Computed values

compound; symmetry; theory; volume [Å³/atom]
RbKPtH2; R3m; LDA; 24.3